At the DFT (r2SCAN) level, the As(Ge) defect (site 4 of 8) in Sn₃Ge₈Si (P3m1, No. 156) (1-in-24 replacement) shows a cell parameter a of 4.159 Å, a c of 20.54 Å, an average nearest-neighbor distance at the 4-coordinate dopant site of 2.618 Å and a ΔV_atom/V_atom of 0.456 %.
According to HSE03, the Va(Ti)× defect (site 7 of 9) in Ti₁₃Si₃ (Pmm2, No. 25) (cell size N_atoms = 32) has an electronic density of states near the Fermi level (within about 0.4 eV) of 0.774 states/eV per atom.
According to HISS, the CsCaSbBr₆(112̄0) surface (P312, No. 149) (11.0 Å thick layer) has an ionization potential (IP) of 7.41 eV.
According to DFT (PBEsol), the Cu(Ag) defect in AgBiF₅ (C2/c, No. 15) (1-in-4 replacement) has a spin polarization near the Fermi level of -0.85 %.
According to hybrid DFT (HSE06), CaPd₁₂Sn₃ (P4/mmm, No. 123) has an elastic constant C33 of 194.5 GPa, an elastic constant C44 of 67.79 GPa and a ν_VRH of 0.327.
According to MS-PBEl, the W(Al) defect in rhombohedral perovskite LaAlO₃ (1-in-8 replacement) (remark: doubtful: differences from other cells or methods may come from unequal k-meshes, smearings or other settings) has a largest single-site spin moment (m_max) of 1.944 Bohr magnetons.
At the DFT (r2SCAN) level, the Sb(Sc)× defect (14-fold site) in Sc₅Sn₂Sb (I4/mcm, No. 140) (pure-element reservoirs, 32-atom supercell) shows a formation enthalpy of 1.89 eV.
According to hybrid DFT (HSE06), the Pb(Zn) defect (site 1 of 2) in beta-ZnP₂ (P2₁/c, No. 14) (1-in-16 replacement) has a ΔE_sub of 3.11 eV.
At the hybrid DFT (HSE06) level, the Au(Ag) defect in AgCu₆ (I4/mmm, No. 139) (1-in-5 replacement) shows a ΔE_sub of -0.35 eV.
At the DFT (PBEsol) level, the Ga(As)× defect (site 3 of 3) in Ga₄Al₂As₃Sb₃ (P3m1, No. 156) (cell size N_atoms = 36) shows a calculated energy gap between occupied and unoccupied states of 0.000 eV.
According to DFT (PBEsol), the Pb₄SnSeTe₄(112̄0) surface (R3̄m, No. 166) (9.0 Å thick layer) has a surface energy of 0.33 J m-2.
At the DFT (PBEsol) level, Y₄Zn₃Al (R3̄m, No. 166) shows a cell volume per atom of 22.1 Å³/atom.
According to DFT (r2SCAN), the Pt(Cu) defect in Cu₂B₂S₃Se (C2, No. 5) (1-in-8 replacement) has a ΔE_sub of 1.61 eV.
According to hybrid DFT (HSE06), CoAg (R3̄m, No. 166) has a largest single-site spin moment (m_max) of 2.216 Bohr magnetons.
According to DD-RSH-CAM, CsLiCu₂Br₄ (I222, No. 23) has a calculated band gap of 5.84 eV.
At the RS-DDH level, the Hf(Ta) defect in Y₃TaO₇ (Cmcm, No. 63) (1-in-4 replacement) (remark: doubtful) shows a net magnetic moment of the simulation cell (spin only) of 1 Bohr magnetons.